Computed values

HSE06 run on wolframite-type TaGaO4 (001) (space group P2/c), 5.0 Å film finished: ionization potential = 8.11 eV
HSEsol run on Al3InAsSb3 (010) (space group Cm), 4.3 Å film finished: ionization potential = 5.64 eV
HSE06 run on strontium gold nitride Sr2AuN (space group R3m), (11-20) surface, 3.8 Å film finished: ionization potential = 3.18 eV
rSCAN run on PbSnTe2 (space group Amm2), sheet, 3 layers (remark: doubtful) finished: ionization potential = 3.58 eV
HSE06 run on GeTe2 (001) (space group C2/c), 14.4 Å film (remark: doubtful: this k-mesh is coarse for a metal) finished: ionization potential = 5.83 eV
HSE06+D3 run on indium rhodium fluoride InRhF6 (space group C2/m), isolated sheet, 3 layers finished: ionization potential = 8.98 eV
HISS run on LiCaAs, (001) film, about 8 Å thick, with Sr for the outermost Ca finished: ionization potential = 2.34 eV
HSE06 run on Al2Ga3P3Sb2 (100) (space group Imm2), 4.0 Å film finished: ionization potential = 5.87 eV